Computed values

Formula	Case	Functional	Remark	σp (direct multiphonon, 300 K, q = -2) [cm²]
baddeleyite-type hafnia	(Hᵢ + Nᵢ) complex, net spin 1 μB at charge -1 and 0 μB at charge -2, in a metastable form at charge -2	HISS + one-dimensional multiphonon theory with HSE06 coupling	one charge is never the lowest (negative U); the same atoms are lower as another defect; the host also self-traps holes; from an extrapolated curve; other routes probably dominate; near or past the s-wave limit, so it only shows fast capture; depends on where the coupling is taken; such values missed their lab check badly, and real capture can be far faster	4.3e-19